First-principles data

Zr2TiSn in P4/mmm, tetragonal by SevenNet-l3i5 (machine-learned potential) (remark: doubtful: the cell and its end members may not have kept one structure) → enthalpy of mixing ΔH_mix from the Pm-3m end members Ti3Sn and Zr3Sn 20.18 meV per atom
ordered Zr0.5Ti2.5Sn in I4/mmm, tetragonal by r²SCAN (remark: doubtful: the cell and its end members may not have kept one structure) → enthalpy of mixing ΔH_mix from the Pm-3m end members Ti3Sn and Zr3Sn 21.99 meV per atom